At the MACE-MPA-0 (machine-learned potential) level, InBi₂O₄Br in P4/mmm shows a frequency of the lowest Γ-point optical mode (negative values denote imaginary frequencies) of 28.88 cm-1.